Crystal; System; Functional; Remark; Result
Zr substituting for one Rh atom in the first layer of the Rh(111) surface; -; r2SCAN+rVV10 on rescaled rev-vdW-DF2 geometries; "the same calculation in rev-vdW-DF2 missed its lab check on pure metals; the slab may have a lower magnetic state"; "substitution energy of Zr for Rh relative to bulk Zr and bulk Rh -2.71 eV; segregation energy ΔE_seg referenced to a like site 4.3 Å beneath the surface (negative values favour this site) -0.48 eV"
Y_Ta substitutional defect in amorphous Ta2N; arithmetic mean over sites; DFT-r2SCAN; "not checked against measurements; a learned potential made the glass"; substitutional formation energy referenced to bulk Y and bulk Ta 0.27 eV
I_Si in TiSi2(111) (C54 phase, Si termination, depth 0.6 Å); indexed with a < b < c, I off-site after relaxation; r2SCAN+rVV10 on rescaled rev-vdW-DF2 geometries; "the same calculation in rev-vdW-DF2 missed its lab check on pure metals; the clean surface is partly reconstructed"; "E_f(I_Si) vs. HI(g) − 0.5 H2(g) and solid Si -0.85 eV; segregation energy ΔE_seg referenced to a like site 4.4 Å beneath the surface (negative values favour this site) -3.65 eV"
NiSi(111) slab with one Pd atom substituted at the Si site 2.5 Å below its Ni/Si-terminated surface; cell edges b₀ < a₀ < c₀; RPBE on rescaled rev-vdW-DF2 geometries; the same calculation in rev-vdW-DF2 missed its lab check on pure metals; "substitution energy of Pd for Si relative to bulk Pd and bulk Si 0.96 eV; segregation energy ΔE_seg referenced to a like site 4.9 Å beneath the surface (negative values favour this site) -0.25 eV"